r²SCAN run on CsCl-type RuAl (100) surface, top layer Al, then Ru and, on the other side, top layer Ru, then Al finished: mean surface energy = 2.80 J/m², mean tensile surface stress averaged over directions = 0.0 N/m
r²SCAN run on tetragonal C1 N2 O1 Y4 (101) surface (No. 139), top layer YO, then YN and, on the other side, top layer YN, then YC finished: mean surface energy = 1.63 J/m², mean tensile surface stress averaged over directions = 0.4 N/m